Formula & Space group & System & Theory & Remark & γ_surf [J/m2] & lab value \\
\hline
In2AlPAs2 & Cm & (010) surface, 8.2 Å film & PBE+D3(BJ) & doubtful: it includes the strain energy of another functional's geometry & 0.80 & - \\
MgSe2Zn & P6_3mc, no. 186 & (10-10) surface plane, slab thickness = 7.2 Å & PET-OMAD-S (machine-learned potential) & - & 0.40 & - \\
IrPt & Pmmn & (010) surface, 7.7 Å film & DFT (r2SCAN) & doubtful: it includes the strain energy of another functional's geometry & 2.55 & - \\
CoCu3 & P4/mmm, no. 123 & (110) surface plane, slab thickness = 5.2 Å & MEAM (force field) & - & 1.53 & - \\
Al4Li5 & P-3m1, no. 164 & (11-20) surface plane, slab thickness = 8.9 Å & DFT (PBE) & - & 0.84 & - \\
AsBe2K2P & P-6m2, no. 187 & (11-20) surface plane, slab thickness = 7.6 Å & PBE+D3(BJ) & doubtful: it includes the strain energy of another functional's geometry & 0.77 & - \\
Cs2HgO2 & I4/mmm, no. 139 & (110) surface plane, slab thickness = 9.6 Å & CHGNet 0.3.0+D3(BJ) (machine-learned potential) & - & 0.24 & - \\
rock-salt NTi & Fm-3m, no. 225 & (110) surface plane, slab thickness = 10.4 Å & MEAM (force field) & - & 3.26 & - \\
B2NP & R3m, no. 160 & (11-20) surface plane, slab thickness = 4.4 Å & DFT (PBEsol) & - & 1.12 & - \\
CoMo2 & I4/mcm, no. 140 & (101) surface plane, slab thickness = 7.4 Å & DFT (PBEsol) & - & 3.30 & - \\
hcp Ni & P63/mmc & (10-10) surface, 16.9 Å film & DFT (PBEsol) & - & 2.34 & Ni (Fm-3m): mean surface energy = 2.28 J/m² (solid-vapor surface) \\
TaVO5 & P21/m & (010) surface, 9.3 Å film & DFT (r2SCAN) & - & 0.80 & - \\